First-principles data

| Compound | Space group | System | Method | Directionally averaged tensile surface stress [N/m] |
|---|---|---|---|---|
| α-VIr(100) slab | Cmmm | a half layer of Ir termination above V | r²SCAN | 2.5 |